Simulation summary

According to transition-state theory on r²SCAN+rVV10, the reaction Mo(NtBu)2(NMe2)* + H2 → MoH(NtBu)2* + HNMe2 on amorphous Al2O3 surface with 7.2 OH groups per nm² after bis(tert-butylimido)bis(dimethylamido)molybdenum reacts with O-H* to form O-Mo(NtBu)2(NMe2)* and release dimethylamine (2.22 nm² cell, gas at 10 Pa) (remark: not checked against measurements; one patch of a glass that a learned potential made; the precursor's own reaction is doubtful; the slab has a lower form) has a log10 of the desorption rate constant of the gaseous product in s⁻¹ at 250 °C of 7.9 and a log10 of the reaction probability per surface collision at 250 °C of -15.0.

At the transition-state theory on r²SCAN+rVV10 level, the reaction C3H9OSi* + H* → C3H10OSi at a full inhibitor layer of (diethylamino)trimethylsilane (bound by SiMe3(NEt2) + H* → SiC3H9* + C4H11N; 2.5 per nm²) on a-HfO2 (6.7 OH/nm²) (1.19 nm² cell) (remark: this method missed its lab check on layers' densities and losses; one patch of a glass that a learned potential made) shows a log10 of the desorption rate constant of the gaseous product in s⁻¹ at 250 °C of 10.3.

At the transition-state theory on r²SCAN+rVV10 level, the reaction C4H12NSi* + H2O → C4H13NOSi + H* at a full inhibitor layer of bis(dimethylamino)dimethylsilane (bound by SiMe2(NMe2)2 + H* → SiC4H12N* + C2H7N; 2.0 per nm²) on β-Si3N4(0001) surface terminated with 6.0 OH nm⁻² and 6.0 NH nm⁻² (1.50 nm² cell, gas at 10 Pa) (remark: this method missed its lab check on layers' densities and losses; the slab has a lower form) shows a log10 of the desorption rate constant of the gaseous product in s⁻¹ at 250 °C of 9.4 and a log10 of the reaction probability per surface collision at 250 °C of -15.0.

At the transition-state theory on r²SCAN+rVV10 level, the reaction C3H9Si* + NH3 → C3H11NSi + H* at a full inhibitor layer of (dimethylamino)trimethylsilane (bound by SiMe3(NMe2) + H* → SiC3H9* + C2H7N; 0.7 per nm²) on methyl-terminated amorphous SiO2 with residual OH (2.8 Si-CH3 and 1.4 OH per nm²), a model of SiOCH (1.45 nm² cell, gas at 10 Pa) (remark: this method missed its lab check on layers' densities and losses; one patch of a glass that a learned potential made; the slab may have a lower form) shows a log10 of the desorption rate constant of the gaseous product in s⁻¹ at 250 °C of 10.7 and a log10 of the reaction probability per surface collision at 250 °C of -15.3.

At the transition-state theory on optB88-vdW//r²SCAN+rVV10 level, the reaction Cl* + SiHCl3 → H* + SiCl4 on Si(100)-(2×1), with one Cl on each dimer atom (1.18 nm² cell, gas at 10 Pa) (remark: not checked against measurements) shows a log10 of the desorption rate constant of the gaseous product in s⁻¹ at 250 °C of 12.4.